DFT results

RPBE//rev-vdW-DF2 run on CF₂ adsorbed on the Ru (0001) facet (remark: the same calculation in rev-vdW-DF2 missed its lab check) finished: formation energy E_f with respect to gaseous HF, CH₄ and H₂ = 2.74 eV
r2SCAN+rVV10//rev-vdW-DF2 run on Mo(N(CH₃)₂) adsorbate on the Mo(111) slab (remark: the same calculation in rev-vdW-DF2 missed its lab check) finished: ΔE_form (ref. Mo(s), CH₄(g), NH₃(g), H₂(g)) = 0.61 eV